orthorhombic WMo3VC5 [Amm2, orthorhombic]
functional: PET-OMat-S (machine-learned potential)
volume: 10.2 Å³ per atom

tetragonal LaSnO [P4/nmm, tetragonal]
functional: HSE06
volume: 23.3 Å³ per atom